[DFT-HSE06] CaZnF4 (I41/a): calculated band gap = 7.8 eV
[DFT-HSE06] SnSi3 (R3m), +0.8% biaxial strain in the (0001) plane: calculated band gap = 0.8 eV
[DD-r2SCANH] trigonal AgCdLaSb2 (No. 156), under +3% shear between [11-20] and [1-100]: calculated band gap = 0.6 eV
[DFT-HSE06] tetragonal FeHf4Ni (No. 123): calculated band gap = 0.0 eV
[OFR2] tetragonal As2BaLu2 (No. 139), with the lattice vectors of BaSc2As2: calculated band gap = 0.0 eV
[SG4] rhombohedral HfN2Sc (No. 166): calculated band gap = 0.0 eV
[HSE12] Ta3W5 (Im-3m): calculated band gap = 0.0 eV
[DD-PBE0] tetragonal O4PbSi (No. 113): calculated band gap = 1.8 eV
[PBE0] trigonal CaLi2Sb2Sr (No. 164): calculated band gap = 1.6 eV
[DFT-r2SCAN] monoclinic Ag2HgS2SeSnTe (No. 8): calculated band gap = 0.0 eV
[DFT-HSE06] tetragonal AlKTe2 (No. 122): calculated band gap = 3.0 eV
[AM05] tetragonal Co4GeSi (No. 123), with the lattice vectors of Pt4GeSi: calculated band gap = 0.0 eV